Computed values

Crystal; Symmetry; Functional; Remark; Result
cubic Ba₂NbMoO₆; Fm3̄m, #225; r2SCAN; -; ΔH_f -2.93 eV/atom
orthorhombic Sr₄H₄I₃Br; Pmm2, #25; DD-r2SCANH with spin-orbit coupling; -; bandgap difference (lowest direct − fundamental, DD-r2SCANH) 0.02 eV
NaAlSiS4; I222; an optimally tuned hybrid (PBE-based); -; "calculated lowest direct band gap minus fundamental band gap from the optimally tuned hybrid 0.00 eV; tuned short-range exact-exchange admixture 38.6 %; mean-square spread of the Wannier orbital chosen for optimal tuning 1.80 Å²"
orthorhombic RbSrCl₃; Pnma, #62; PBE0; -; E_g (PBE0) 7.52 eV
hexagonal CeIrSb; P6₃mc, #186; r2SCAN; -; volume 22.9 Å^3/atom
monoclinic Ta₂O₃BrCl₃; Cm, #8; r2SCAN+D4; without LO-TO splitting; highest optical phonon frequency at Γ 833 cm⁻¹
Mg2NF; Pmma; r2SCAN; -; static dielectric constant κ 8.8
cubic TcSeS; F4̄3m, #216; r2SCAN, averaged at 300 K; -; avg. m_h* 0.53 mₑ